DFT results

Q: What does r²SCAN give for a Ga atom (bonded to 5 O; 2.17 Å from the defect) at an O vacancy (charge 0; the missing O was bonded to 2 In and 1 Ga; nearest metals In at 1.7 Å, In at 1.8 Å, Ga at 2.2 Å, Ga at 2.9 Å and In at 3.4 Å) in low-density a-InGaZnO₄ model with ρ = 5.24 g·cm⁻³ (remark: such values missed their lab check; a learned potential made the glass)?
A: The C_Q (e²qQ/h) of ⁷¹Ga is 10.9 MHz and the quadrupolar asymmetry is 0.71.